First-principles data

[r2SCAN-D4//ωB97X-D3(BJ)] intermediate formed when CuI undergoes gas-phase ligand exchange with AlH(CH3)2 to yield CuH and Al(CH3)2I, in the singlet state, with the new bonds and those yet to be cleaved (remark: not checked against measurements): enthalpy minus the summed enthalpies of the isolated reactants, all at 298 K = -182.6 kJ mol⁻¹
[PW6B95-D3(BJ)//ωB97X-D3(BJ)] reactant complex of the gas-phase insertion ScCp2Cl + SiCl2 → Sc(SiCl3)Cp2, S = 0 (remark: not checked against measurements): enthalpy minus the summed enthalpies of the isolated reactants, all at 298 K = -121.9 kJ mol⁻¹
[ωB97M-V//ωB97X-D3(BJ)] reactant complex of the gas-phase ligand exchange BHBr2 + BH3 → BH2Br + BH2Br, S = 0 (remark: not checked against measurements): enthalpy minus the summed enthalpies of the isolated reactants, all at 298 K = -101.2 kJ mol⁻¹
[ωB97M-V//ωB97X-D3(BJ)] product-side complex on the gas-phase ligand-exchange pathway from Nb(CH3)2Cl3 + Al(CH3)3 to Nb(CH3)3Cl2 + Al(CH3)2Cl, S = 0 (remark: not checked against measurements): enthalpy minus the summed enthalpies of the isolated reactants, all at 298 K = -86.3 kJ mol⁻¹
[PW6B95-D3(BJ)//ωB97X-D3(BJ)] NbBr5···H2O2 precursor complex on the gas-phase protolysis pathway to Nb(OOH)Br4 + HBr, S = 0 (remark: not checked against measurements): enthalpy minus the summed enthalpies of the isolated reactants, all at 298 K = -58.4 kJ mol⁻¹
[PBE0-D3(BJ)//ωB97X-D3(BJ)] reactant complex of the gas-phase abstraction Ru(cymene)(chd) + CH3 → Ru(cyclo[C(C(CH3)2)CHCHC(CH3)CHCH])(chd) + CH4, doublet; chd: 1,3-cyclohexadiene, cymene: p-cymene (remark: not checked against measurements): enthalpy minus the summed enthalpies of the isolated reactants, all at 298 K = -6.3 kJ mol⁻¹
[ωB97M-V//ωB97X-D3(BJ)] product complex of the gas-phase ligand exchange WOF4 + Al(N(CH3)2)3 → WO(N(CH3)2)F3 + Al(N(CH3)2)2F, S = 0 (remark: not checked against measurements): enthalpy minus the summed enthalpies of the isolated reactants, all at 298 K = -229.4 kJ mol⁻¹
[PBE0-D3(BJ)//ωB97X-D3(BJ)] the reactant complex of the gas-phase reaction MoO2(acac)2 + SiH3NHSiH3 → MoO(N(SiH3)2)(acac)2(OH), singlet; second reactant: a molecular model of an imide bridge; surface modeled: silicon nitride; acac: acetylacetonate (remark: not checked against measurements): enthalpy minus the summed enthalpies of the isolated reactants, all at 298 K = -38.4 kJ mol⁻¹
[r2SCAN-D4//ωB97X-D3(BJ)] reactant complex of the gas-phase protolysis NiCp2 + PH3 → Ni(PH2)Cp + CpH, 2S+1 = 3 (remark: not checked against measurements): enthalpy minus the summed enthalpies of the isolated reactants, all at 298 K = -3.5 kJ mol⁻¹
[PBE0-D3(BJ)//ωB97X-D3(BJ)] post-reaction complex of the abstraction Ga(CH3)3 + O → Ga(CH2)(CH3)2 + OH in the gas phase, 2S+1 = 3 (remark: not checked against measurements): enthalpy minus the summed enthalpies of the isolated reactants, all at 298 K = -164.6 kJ mol⁻¹
[r2SCAN-D4//ωB97X-D3(BJ)] product complex (PC) for InF3 + HBr → InBrF2 + HF (protolysis, gas phase), S = 0 (remark: not checked against measurements): enthalpy minus the summed enthalpies of the isolated reactants, all at 298 K = -141.5 kJ mol⁻¹
[PW6B95-D3(BJ)//ωB97X-D3(BJ)] the reactant complex of the gas-phase protolysis MoH2(EtCp)2 + CH3OH → MoH2(CH3O)(EtCp) + EtCpH, singlet; EtCpH: 1-ethylcyclopentadiene (remark: not checked against measurements): enthalpy minus the summed enthalpies of the isolated reactants, all at 298 K = -27.6 kJ mol⁻¹
[PBE0-D3(BJ)//ωB97X-D3(BJ)] product complex of the gas-phase protolysis Al(N(CH3)2)3 + PH3 → Al(N(CH3)2)2(PH2) + HN(CH3)2, S = 0 (remark: not checked against measurements): enthalpy minus the summed enthalpies of the isolated reactants, all at 298 K = -81.7 kJ mol⁻¹
[PBE0-D3(BJ)//ωB97X-D3(BJ)] intermediate of the gas-phase ligand exchange Ta(N(CH3)2)5 + Al(CH3)3 → Ta(N(CH3)2)4(CH3) + Al(N(CH3)2)(CH3)2, in the singlet state, with the new bonds and those yet to be cleaved (remark: not checked against measurements): enthalpy minus the summed enthalpies of the isolated reactants, all at 298 K = -76.3 kJ mol⁻¹
[r2SCAN-D4//ωB97X-D3(BJ)] product-side complex on the gas-phase ligand-exchange pathway from NiCl2 + In(CH3)3 to Ni(CH3)Cl + In(CH3)2Cl, 2S+1 = 3 (remark: not checked against measurements): enthalpy minus the summed enthalpies of the isolated reactants, all at 298 K = -155.8 kJ mol⁻¹
[r2SCAN-D4//ωB97X-D3(BJ)] intermediate formed when ReF6 undergoes gas-phase ligand exchange with BH3 to yield ReHF5 and BH2F, spin doublet, holding both the reactant bond and the product bond (remark: not checked against measurements; strong spin-orbit coupling is left out): enthalpy minus the summed enthalpies of the isolated reactants, all at 298 K = -58.8 kJ mol⁻¹
[ωB97M-V//ωB97X-D3(BJ)] reactant adduct in the vapor-phase ligand-exchange step WH(O)2Cl + AlH3 → WH2(O)2 + AlH2Cl, S = 0 (remark: not checked against measurements): enthalpy minus the summed enthalpies of the isolated reactants, all at 298 K = -114.1 kJ mol⁻¹
[PW6B95-D3(BJ)//ωB97X-D3(BJ)] reactant adduct in the vapor-phase ligand-exchange step Pt(CH2CHCH2)2 + Si2H6 → PtH(CH2CHCH2) + CH2CHCH2SiH2SiH3, S = 0 (remark: not checked against measurements): enthalpy minus the summed enthalpies of the isolated reactants, all at 298 K = -38.2 kJ mol⁻¹
[PW6B95-D3(BJ)//ωB97X-D3(BJ)] reactant adduct in the vapor-phase ligand-exchange step HfF4 + SiCl(CH3)3 → HfClF3 + SiF(CH3)3, S = 0 (remark: not checked against measurements): enthalpy minus the summed enthalpies of the isolated reactants, all at 298 K = -43.4 kJ mol⁻¹
[ωB97M-V//ωB97X-D3(BJ)] product complex of the gas-phase protolysis YCp3 + HCl → YCp2Cl + CpH, S = 0 (remark: not checked against measurements): enthalpy minus the summed enthalpies of the isolated reactants, all at 298 K = -106.6 kJ mol⁻¹
[r2SCAN-D4//ωB97X-D3(BJ)] the reactant complex of the gas-phase protolysis Sn(CH3O)2Cl2 + CH3OH → Sn(CH3O)3Cl + HCl, singlet (remark: not checked against measurements): enthalpy minus the summed enthalpies of the isolated reactants, all at 298 K = -58.5 kJ mol⁻¹
[r2SCAN-D4//ωB97X-D3(BJ)] Al(CH3)Cl2···HCl precursor complex on the gas-phase protolysis pathway to AlCl3 + CH4, S = 0 (remark: not checked against measurements): enthalpy minus the summed enthalpies of the isolated reactants, all at 298 K = -30.9 kJ mol⁻¹
[PBE0-D3(BJ)//ωB97X-D3(BJ)] ZrF4···H2O2 precursor complex on the gas-phase protolysis pathway to Zr(OOH)F3 + HF, S = 0 (remark: not checked against measurements): enthalpy minus the summed enthalpies of the isolated reactants, all at 298 K = -62.1 kJ mol⁻¹
[PBE0-D3(BJ)//ωB97X-D3(BJ)] the reactant complex of the gas-phase protolysis MoF5 + HCOOH → Mo(HCOO)F4 + HF, doublet (remark: not checked against measurements): enthalpy minus the summed enthalpies of the isolated reactants, all at 298 K = -109.3 kJ mol⁻¹